First-principles data

* hydroxylated monoclinic HfO2(-111), with 2.3 terminal OH and 2.3 bridging OH per nm², reaction O-H* + Ru(dmbd)(CO)3 → O-Ru(CO)3(dmbd·H)* (Ru(dmbd)(CO)3 = tricarbonyl(2,3-dimethylbutadiene)ruthenium), 1.31 nm² cell: r²SCAN+rVV10 (remark: this method missed its lab check on barriers; a lower path may exist) activation barrier (from the adsorbed state) 1.87 eV, transition-state energy (relative to the separated reactants) 0.73 eV
* bare TiN(100) slab, reaction [C4H3S]* + Mo(CO)6 → [C4H3S]Mo(CO)5* + CO at a full inhibitor layer of thiophene (bound by thiophene → C4H3S* + ½ H2; 3.9 per nm²), 1.78 nm² cell: rev-vdW-DF2//r²SCAN+rVV10 (remark: not checked against measurements; its electronic state is in doubt) activation barrier (from the adsorbed state) 1.24 eV
* SiOCH model surface of methylated a-SiO<sub>2</sub> (2.8 Si-CH<sub>3</sub>/nm², 1.4 OH/nm²), reaction C2H3O2* + N2H4 → AcOH + NHNH2* at a full inhibitor layer of acetic acid (bound by AcOH + OH* → C2H3O2* + H2O; 0.7 per nm²), 1.45 nm² cell: HSE06-D3(BJ)//r²SCAN+rVV10 (remark: r2SCAN+rVV10 missed its lab check on layers' densities and losses; a higher saddle may lie on the way; one patch of a glass that a learned potential made; the slab may have a lower form) activation barrier (from the adsorbed state) 0.82 eV, transition-state energy (relative to the separated reactants) 0.30 eV
* bare Mo(110) surface, reaction Hf(MeCp)2Me2 → Hf(MeCp)2Me* + Me* (Hf(MeCp)2Me2 = dimethylbis(methylcyclopentadienyl)hafnium), 1.12 nm² cell: rev-vdW-DF2//r²SCAN+rVV10 (remark: r2SCAN+rVV10 missed its lab check on barriers; from a constrained structure, not a true saddle; the adsorbed molecule has a nearly broken bond) activation barrier (from the adsorbed state) 0.91 eV
* amorphous Si<sub>3</sub>N<sub>4</sub> bearing 4.3 fluorine atoms and 4.3 NH groups per square nanometer, reaction N-H* + RuCp2 → N-Ru(C5H5)* + CpH (RuCp2 = bis(cyclopentadienyl)ruthenium), 1.16 nm² cell: r²SCAN+rVV10 (remark: this method missed its lab check on barriers; a higher saddle may lie on the way; its edge-sharing tetrahedra may be unusually reactive; one patch of a glass that a learned potential made; the slab has a lower form) activation barrier (from the adsorbed state) 2.50 eV, transition-state energy (relative to the separated reactants) 1.83 eV
* amorphous WO<sub>3</sub>, OH coverage 4.1 nm⁻² (native WOx model), reaction Si(nPr)(OMe)3 → Si(nPr)(OMe)2* + OMe* (Si(nPr)(OMe)3 = trimethoxy(propyl)silane), 1.46 nm² cell: HSE06-D3(BJ)//r²SCAN+rVV10 (remark: r2SCAN+rVV10 missed its lab check on barriers; a higher saddle may lie on the way; an unconfirmed saddle; one patch of a glass that a learned potential made) activation barrier (from the adsorbed state) 1.03 eV, transition-state energy (relative to the separated reactants) -0.19 eV
* silicon (100) surface, 2×1 dimer reconstruction, with one chlorine atom on each dimer atom, reaction Mo(PhEt)2 → Mo(PhEt)* + PhEt (Mo(PhEt)2 = bis(ethylbenzene)molybdenum), 1.18 nm² cell: HSE06-D3(BJ)//r²SCAN+rVV10 (remark: r2SCAN+rVV10 missed its lab check on barriers; a lower path may exist; an electron probably moves on adsorption; from a constrained structure, not a true saddle; its electronic state is in doubt) activation barrier (from the adsorbed state) 2.31 eV
* bare W(110) surface, reaction [C8H18O3P]H* + MoCl5 → [C8H18O3P]MoCl4* + HCl at a full inhibitor layer of octylphosphonic acid (bound by OctPO3H2 → PC8H18O3* + ½ H2; 5.4 per nm²), 1.48 nm² cell: rev-vdW-DF2//r²SCAN+rVV10 (remark: not checked against measurements; from a constrained structure, not a true saddle; the adsorbed precursor is ionized, so this holds only at about one per cell) activation barrier (from the adsorbed state) 3.71 eV
* dimerized (100) face of Si<sub>0.5</sub>Ge<sub>0.5</sub> (2×1 reconstruction, every dimer atom singly H-terminated), reaction Si-H* + HfCp(NMe2)3 → Si-NMe2* + HfH(C5H5)(NMe2)2 (HfCp(NMe2)3 = (cyclopentadienyl)tris(dimethylamido)hafnium), 1.22 nm² cell: rev-vdW-DF2//r²SCAN+rVV10 (remark: r2SCAN+rVV10 missed its lab check on barriers; one random arrangement of the alloy) activation barrier (from the adsorbed state) 0.90 eV, transition-state energy (relative to the separated reactants) 0.28 eV
* bare Ru(0001) surface, reaction C8H17S* → C8H17* + S* at a full inhibitor layer of 1-octanethiol (bound by OctSH → C8H17S* + ½ H2; 5.7 per nm²), 1.57 nm² cell: rev-vdW-DF2//r²SCAN+rVV10 (remark: r2SCAN+rVV10 missed its lab check on layers' densities and losses) activation barrier 0.69 eV